Task: estimate the DFT-PBEsol result for brizziite (NaSbO3) (-0.5% biaxial strain in the (0001) plane).
Answer: ε(0) 7.7

Q: What does WC give for monoclinic WRu3O8 (space group #10) (+4.5% biaxial strain in the (001) plane)?
A: The calculated band-gap energy is 0.00 eV.

Q: What does DFT-PBEsol give for tetragonal Sr2HfSnO6 (space group #87) (remark: doubtful)?
A: The hole eff. mass (directional harmonic avg.) is 2.157 m₀.

Q: What does rSCAN give for HfCl3 (space group P63/mcm) (remark: doubtful)?
A: The DOS within ~0.2 eV of E_F is 0.298 states/eV per atom.

Task: estimate the DFT-PBEsol result for trigonal WMo2CrN4 (space group #156) (-4.5% uniaxial strain along [0001]).
Answer: mean ε_trans 1.325 %

Q: What does PET-OMat-S (machine-learned potential) give for tetragonal Fe2Co3Pt3 (space group #99)?
A: The elastic tensor component C44 is 121.7 GPa.

Q: What does DFT-PBEsol give for trigonal CoPd3Cu2Sn6 (space group #164) (on the lattice of CoAu3Cu2Sn6)?
A: The average nearest-neighbor distance is 2.663 Å and the ⟨d⟩ from the Pd site to its 8 NNs is 2.767 Å.

Task: estimate the DFT-PBE result for SrHfO3 (space group Cmcm) (-0.5% uniaxial strain along [100]).
Answer: cell length a 8.138 Å, cell length b 8.274 Å, cell length c 8.231 Å, calculated density 7.528 g/cm3, average nearest-neighbor distance 2.192 Å and min. O–1NN distance 2.082 Å
Measurements on unstrained SrHfO3 (orthorhombic perovskite, Pnma) find a density of 7.6 g/cm³.

Q: What does DFT-PBEsol give for monoclinic Al5InSb4As2 (space group #8)?
A: The formation energy from the elements is -0.17 eV atom⁻¹.

Task: estimate the DFT-PBE result for scheelite-type AgTcO4 (space group I41/a) (+1% uniaxial strain along [001]).
Answer: strain energy 0.035 meV atom⁻¹ and axial stress under uniaxial loading (tensile positive) 0.083 GPa

Task: estimate the MACE-MPA-0 (machine-learned potential) result for La2ScAlO6 (space group I4/m) (-1% uniaxial strain along [100]).
Answer: atomic volume 12.2 Å³/atom

Task: estimate the r2SCAN+D3(BJ) result for rhombohedral InGaPAs (space group #160) (-2.4% biaxial strain in the (0001) plane).
Answer: calculated band-gap energy 0.53 eV

Task: estimate the DFT-PBE result for tetragonal LaCo2In7 (space group #139).
Answer: cell length a 4.577 Å and cell length c 21.96 Å

Task: estimate the DFT (r2SCAN) result for cubic Ru3RhAl4 (space group #229).
Answer: atomic volume 13.2 Å³/atom

Task: estimate the PBE+rVV10L result for cubic CSiO4 (space group #216).
Answer: bulk modulus B_0 180 GPa

Task: estimate the MACE-MPA-0 (machine-learned potential) result for rhombohedral GeSi13 (space group #160) (remark: without LO-TO splitting).
Answer: ω_max(Γ) 420 cm⁻¹

Q: What does SevenNet-0 (machine-learned potential) give for trigonal HgZn3O4 (space group #156)?
A: The formation energy from the elements is -1.12 eV atom⁻¹.

Q: What does PBE+rVV10L give for rhombohedral TiW2NbCo8 (space group #160)?
A: The magnetic moment is 0.26 μB per atom.

Q: What does GFN1-xTB (tight binding) give for trigonal MoSSe (space group #164) (-3% biaxial strain in the (0001) plane) (remark: doubtful: it relaxed to a cell whose proportions differ from the given one's by over 8%)?
A: The atomic volume is 18.1 Å³/atom.

Q: What does DFT (LDA) give for HfZrO4 (space group P-4m2) (-0.75% biaxial strain in the (001) plane)?
A: The wavenumber of the lowest-lying optical phonon at the Brillouin zone centre (negative if imaginary) is 126.4 cm⁻¹.

Q: What does DFT-PBEsol give for Co2NiCu (space group R3m) (+2.4% biaxial strain in the (10-10) plane, other dimensions held)?
A: The average nearest-neighbor distance is 2.450 Å, the min. Ni–1NN distance is 2.474 Å and the longest Ni bond length in the first coordination shell is 2.566 Å.

Q: What does DFT-PBEsol give for α-Si3N4 (+1% biaxial strain in the (11-20) plane)?
A: The cell length a is 7.817 Å, the cell length c is 5.690 Å, the calculated density is 3.121 g/cm3, the average nearest-neighbor distance is 1.738 Å, the min. N–1NN distance is 1.733 Å and the longest N bond length in the first coordination shell is 1.763 Å.
Experimentally, unstrained Si3N4 (α, P31c) has a = 7.753, c = 5.618 Å (X-ray diffraction) and a density of 3.19 g/cm³.

Q: What does DFT-PBEsol give for tetragonal AlAsO4 (space group #82)?
A: The wavenumber of the lowest-lying optical phonon at the Brillouin zone centre (negative if imaginary) is 135.2 cm⁻¹, the average high-frequency dielectric constant is 2.438, the long-wavelength refractive index n_∞ averaged over polarisation directions is 1.562 and the birefringence Δn (n_e − n_o) is 0.010.
Experimentally, AlAsO4 (trigonal, P3121) has a refractive index of 1.596 (at 589.6 nm).

Q: What does PBE0 give for cubic Sr2SnPbO6 (space group #225)?
A: The calculated smallest valence-to-conduction band gap at the same k-point is 2.046 eV.